At the PBEsol ΔSCF on HSE06 geometries level, an Al atom (bonded to 4 N at 1.89 to 1.92 Å; 5.6 Å from the defect's centre; 3.9 Å into the Al0.25Ga0.75N from the interface at the N face (000-1) of Al0.25Ga0.75N) at interstitial H (charge +1; 5.1 Å into the Al0.25Ga0.75N from the interface at the N face (000-1) of Al0.25Ga0.75N) in a stack of Al$_{0.25}$Ga$_{0.75}$N capped with SiO$_{2}$ on its polar surfaces (remark: atoms' shifts narrowly missed their lab check; one small model of the interface; the frozen core made Al's shifts 12% off in test molecules) shows a contribution of final-state screening to the aluminum 2p XPS shift compared with the same atom without the defect of -0.02 eV.